At the r2SCAN+rVV10 level, a single Bi adatom on clean GaN(10-10) (unreacted on the surface) (remark: this method missed its lab check) shows an E_bind vs. free atom (> 0 if bound) of 2.10 eV. According to GGA-PBEsol, a single Pt adatom on clean RuAl(110) (unreacted on the surface) (remark: the same calculation in r2SCAN+rVV10 missed its lab check; the program warned about an electronic state) has an E_bind vs. free atom (> 0 if bound) of 6.08 eV. According to GGA-PBEsol, a single Ag adatom on α-cristobalite SiO2(101) with 2.4 OSiMe3 and 2.4 OH per nm² (unreacted on the surface) (remark: the same calculation in r2SCAN+rVV10 missed its lab check; an atom lies within the surface) has an E_bind vs. free atom (> 0 if bound) of 0.22 eV. According to r2SCAN+rVV10, a single Re adatom on clean RuO2(110) (adsorbate–surface reactions permitted) (remark: this method missed its lab check; it reacts with the surface, and a lower structure may well be missing; the slab's magnetism may be an artefact) has an E_bind vs. free atom (> 0 if bound) of 6.84 eV.